Simulation summary

Th₂AuSi₃ in P6̄m2; DFT (r2SCAN); nearest neighbours (Au–Si) 2.44 Å; nearest neighbours (Si–Si) 2.44 Å; nearest neighbours (Th–Si) 3.13 Å
NaLiWF₆ in C2/c; r²SCAN+U; nearest neighbours (Li–F) 1.96 Å; nearest neighbours (W–F) 1.96 Å; nearest neighbours (Na–F) 2.27 Å
K₂Cu₃ZnF₁₂ in R3̄m; DFT (r2SCAN); nearest neighbours (Cu–F) 1.88 Å; nearest neighbours (Zn–F) 2.01 Å; nearest neighbours (K–F) 2.90 Å
Bi2IrO6 in P42/mnm; DFT (r2SCAN); nearest neighbours (Ir–O) 1.92 Å; nearest neighbours (Bi–O) 2.25 Å
Sc₄NS in C2/m; DFT (r2SCAN); nearest neighbours (Sc–N) 2.23 Å; nearest neighbours (Sc–S) 2.50 Å
Sc₄Ni₂GaGe₄ in C2/m; DFT (r2SCAN); nearest neighbours (Ni–Ge) 2.36 Å; nearest neighbours (Ga–Ge) 2.70 Å; nearest neighbours (Sc–Ge) 2.72 Å; nearest neighbours (Sc–Ni) 2.78 Å
Sc₂TaFe in P4mm; DFT (r2SCAN); nearest neighbours (Ta–Fe) 2.59 Å; nearest neighbours (Sc–Fe) 2.80 Å; nearest neighbours (Sc–Ta) 3.01 Å
NaPbClF₂ in Cmcm; DFT (r2SCAN); nearest neighbours (Na–F) 2.26 Å; nearest neighbours (Pb–F) 2.38 Å; nearest neighbours (Pb–Cl) 3.23 Å
Cs₂LaTa₆O₃Br₁₅ in P3̄1c; r²SCAN+rVV10; nearest neighbours (Ta–O) 1.97 Å; nearest neighbours (La–O) 2.53 Å; nearest neighbours (Ta–Br) 2.60 Å; nearest neighbours (Cs–Br) 3.63 Å
YFe₂CmO₆ in Pmc2₁; r²SCAN+U; nearest neighbours (Fe–O) 2.00 Å; nearest neighbours (Y–O) 2.25 Å; nearest neighbours (Cm–O) 2.31 Å
Ir₃InGa₂ in P4/mmm; DFT (r2SCAN); nearest neighbours (Ir–Ga) 2.58 Å; nearest neighbours (Ir–In) 2.86 Å
Zn₃Ta₁₄S₂₄ in P1; DFT (r2SCAN); nearest neighbours (Zn–S) 2.23 Å; nearest neighbours (Ta–S) 2.43 Å
Na2LiTlCl4 in Cmcm; r²SCAN+rVV10; nearest neighbours (Li–Cl) 2.29 Å; nearest neighbours (Na–Cl) 2.72 Å; nearest neighbours (Tl–Cl) 3.22 Å
Pb₇V₄O₈F₁₈ in P2₁/c; DFT (r2SCAN); nearest neighbours (V–O) 1.62 Å; nearest neighbours (V–F) 1.82 Å; nearest neighbours (Pb–F) 2.33 Å
V₄Ge₂CN in P3̄m1; DFT (r2SCAN); nearest neighbours (V–N) 2.02 Å; nearest neighbours (V–C) 2.03 Å; nearest neighbours (V–Ge) 2.63 Å
C₂H₄O₂ in Pna2₁; r²SCAN+rVV10; nearest neighbours (H–O) 1.01 Å; nearest neighbours (C–H) 1.09 Å; nearest neighbours (C–O) 1.23 Å
Ti₂VRu₃ in P4/mmm; DFT (r2SCAN); nearest neighbours (V–Ru) 2.62 Å; nearest neighbours (Ti–Ru) 2.64 Å
Na₂PbCeBr₈ in P2/m; r²SCAN+rVV10; nearest neighbours (Ce–Br) 2.78 Å; nearest neighbours (Na–Br) 2.83 Å; nearest neighbours (Pb–Br) 2.91 Å
Ca₂Ni₇ in R3̄m; DFT (r2SCAN); nearest neighbours (Ni–Ni) 2.38 Å; nearest neighbours (Ca–Ni) 2.84 Å
NiSe in P42/mnm; DFT (r2SCAN); nearest neighbours (Ni–Se) 2.28 Å
Rb₃GaP₂ in Ibam; r²SCAN+rVV10; nearest neighbours (Ga–P) 2.46 Å; nearest neighbours (Rb–P) 3.28 Å; nearest neighbours (Rb–Rb) 3.31 Å
ordered Zr₀.₂₅Ti₀.₇₅Si in Pm; DFT (r2SCAN); nearest neighbours (Si–Si) 2.40 Å; nearest neighbours (Ti–Si) 2.57 Å; nearest neighbours (Zr–Si) 2.63 Å
CuW2Cl10 in P-1; r²SCAN+U+rVV10; nearest neighbours (Cu–Cl) 2.29 Å; nearest neighbours (W–Cl) 2.29 Å
Sr4PtI4 in C2/m; r²SCAN+rVV10; nearest neighbours (Sr–Pt) 2.98 Å; nearest neighbours (Sr–I) 3.34 Å